With optPBE-vdW, we obtain for Sc6Al2O in Fm-3m (remark: doubtful: it includes the strain energy of another functional's geometry) a ΔEf of -0.96 eV/atom.

Calculations on the neutral point defect Vac_Ti in zincblende TiC (supercell of 54 atoms) with PBEsol (remark: doubtful) yield a net magnetic moment of the simulation cell (spin only) of 2.001 μB.